r2SCAN+rVV10 predicts that BaCdS2 (space group Pnma) has a bulk modulus of 47 GPa. r2SCAN+rVV10 with HSE06 band edges predicts that the ZrSe3 (001)/ZnO (11-20) interface has a valence offset (film less substrate) of 0.721 eV and a conduction offset (film less substrate) of -0.854 eV.